Simulation summary

Crystal & Space group & Theory & Mean distance from the Se site to its 7 nearest neighbours [Å] \\
\hline
monoclinic As1 Au1 Se1 & #8 & r2SCAN+D3(BJ) & 2.929 \\